DFT results

- Ca-Si co-doped wurtzite GaN with 16.7% Ca and 16.7% Si on the cation sites, fully relaxed, single Ga32Ca8Si8N48 SQS: DFT-LDA (remark: not checked against measurements) static dielectric constant in the c-plane, strain-clamped 10.90, static dielectric constant along c at fixed strain 12.01
- Li-Si co-doped wurtzite GaN with 2.08% Li and 4.17% Si on the cation sites, fully relaxed, single Ga45Si2LiN48 SQS: r2SCAN meta-GGA (remark: not checked against measurements) static dielectric constant in the c-plane, strain-clamped 9.66, static dielectric constant along c at fixed strain 10.72
- Mg-Nb co-doped wurtzite GaN with 4.17% Mg and 2.08% Nb on the cation sites, fully relaxed, single Ga45Mg2NbN48 SQS: DFT (PBEsol) (remark: not checked against measurements) static dielectric constant in the c-plane, strain-clamped 10.43, static dielectric constant along c at fixed strain 11.74
- wurtzite BeO with Zn on 41.7% of the cation sites, stress-free, one quasi-random Be28Zn20O48 cell: DFT-LDA (remark: not checked against measurements) static dielectric constant in the c-plane, strain-clamped 8.35, static dielectric constant along c at fixed strain 8.84, ε∞ (E ⊥ c) 3.66, electronic contribution-only relative permittivity ε∞,33, 3 ∥ c 3.75